Calculated properties

Within r2SCAN, SrMgRhCu [R3m] is found to have a magnitude of e²qQ/h at the Cu site of 30.2 MHz and a maximum copper nuclear quadrupole resonance (NQR) frequency of 15.1 MHz.

Within r2SCAN+rVV10 shifted to the HSE06 gap, As2Se2S [P-1, #2] is found to have a calculated absorption onset energy minus bandgap of 0.14 eV, a direct absorption onset at α = 10 μm⁻¹ of 2.63 eV, a direct absorption coefficient at 589 nm of 6.6 per μm and an ideal solar conversion efficiency of a 0.5 micron thick PV cell without phonon-assisted absorption of 28.5 %.

HfTiCo2Ir2Al2 [P-4m2] was studied in r2SCAN, where its absolute value of the spin moment μ_S at the Co site (SOC included) equals 1.43 Bohr magnetons.

Within r2SCAN, Y2Pd3AgSn4 [P-4m2] (remark: metallic, and in good metals electrons carry most of the heat) is found to have a bulk modulus divided by modulus of rigidity of 4.28, a longitudinal elastic wave velocity (v_l) of 3.98 km/s, a transverse sound velocity of 1.68 km/s, a v_m of 1.90 km/s, a Debye temperature of 202 K and a minimum lattice contribution to the thermal conductivity of 0.52 W/m·K.

Ba2ZnTeO6 [R-3m, #166] was studied in r2SCAN, where its m* of holes parallel to the (001) plane equals 2.1 m_0 and its c-axis hole effective mass equals 3.0 m_0.

trirutile ZnTa2O6 was studied in r2SCAN, where its V_zz at the Zn nucleus equals 1.56 ×10²¹ V/m², its EFG asymmetry (Zn) equals 0.65, its magnitude of e²qQ/h at the Zn site equals 4.60 MHz, its maximum zinc nuclear quadrupole resonance (NQR) frequency equals 1.29 MHz, its V_zz at the Ta nucleus equals 9.81 ×10²¹ V/m² and its EFG asymmetry (Ta) equals 0.43.

intermetallic Pd8Au3 [C2/m, #12] was studied in r2SCAN, where its elastic shear modulus equals 43.2 GPa, its modulus of elasticity equals 120 GPa, its Poisson's ratio (μ) equals 0.39, its crystal density equals 13.9 g/cm³, its bulk modulus equals 175 GPa and its A_U equals 1.7.

Within r2SCAN, intermetallic ScRh4Sn2 [R-3m, #166] is found to have a closest Rh–Sn contact distance of 2.62 angstrom and a closest Sc–Rh contact distance of 2.69 angstrom.